Simulation summary

We ran r2SCAN+rVV10 on HCOOH adsorbate on the clean (0001) surface of cobalt (adsorbed without dissociation, 1.19/nm²) and found that its closest bonding distance of adsorbate O to surface Co is 2.05 Å, its largest change in C–O bond distance upon adsorption is -0.039 Å, its largest change in O–H bond distance upon adsorption is 0.034 Å and its largest change in C–H bond distance upon adsorption is -0.004 Å.